In4GaSb5 (space group R3m) was studied in PBE, where its unit-cell edge length a equals 4.636 angstrom, its c-axis length equals 56.78 angstrom, its crystallographic density Dx equals 5.363 g cm⁻³, its avg. NN distance rNN equals 2.817 angstrom, its minimum first-shell distance around Sb equals 2.702 angstrom and its longest Sb bond length in the first coordination shell equals 2.874 angstrom.

PtPdCd2 (space group C2/m) was studied in PBE, where its volume per atom equals 18 Å^3/atom.

Within LDA, InBN2 (space group P-4m2) is found to have a volume per atom of 10 Å^3/atom.

Within PBE+D3, Na5InGe2 (space group P2_1/m) (remark: doubtful: it includes the strain energy of another functional's geometry) is found to have an E_form of -0.1 eV per atom.

Within r2SCAN, Sn6CO (space group P312) is found to have a volume per atom of 22 Å^3/atom.

Within r2SCAN, CaHfAg2Sn4 (space group P4/mmm) (-0.5% [110] uniaxial strain) is found to have a D(E) averaged from about 0.2 eV below to about 0.2 eV above EF of 0.379 states/eV per atom.

Within PBE, a two-dimensional crystal of TaMoS4 (-0.5% in-plane uniaxial strain perpendicular to the shortest lattice vector) is found to have a computed Eg of 0.0 eV.

Within PBE, Ti2TaVSi4 (space group Pmm2) (biaxially strained by +0.5% in the (001) plane) is found to have a longest Ti bond length in the first coordination shell of 2.940 angstrom.

Within PBE, LiNbO3 (space group P4/mbm) is found to have an E_form of -2.5 eV per atom. When LiNbO3 (R3c) is measured, the formation enthalpy is -1338 kJ/mol.

Within PBE, Sc2AlN3 (space group C2/c) (remark: doubtful) is found to have a me* of 0.31 m_e.

Within r2SCAN, ordered AgCl0.25I0.75 (space group P3m1) (+4.5% shear, axes [1-100] and [0001]) is found to have a computed minimum direct band gap of 1.442 eV.

PbZnTe2 (space group P3m1) was studied in LDA, where its E_form equals -0.2 eV per atom.

Within MACE-MPA-0 (machine-learned potential), As2O5 (space group Fdd2) is found to have an E_form of -1.1 eV per atom. Experimentally, As2O5 (orthorhombic, P212121) has a formation enthalpy of -924.9 kJ/mol (298.15 K).

Pb2CdSe3 (space group P-3m1) was studied in PBEsol, where its orientationally averaged effective hole mass (harmonic average) equals 0.286 m_e.

Pt2HgV2O8 (space group Fddd) was studied in PBE+U, where its computed band gap on the k-point mesh, which may exceed the true gap (0 if below 0.1 eV) equals 0.66 eV.

Within LDA, ordered W0.5Mo0.5SSe (space group P3m1) (remark: doubtful: it includes the strain energy of another functional's geometry) is found to have an E_form of -0.8 eV per atom.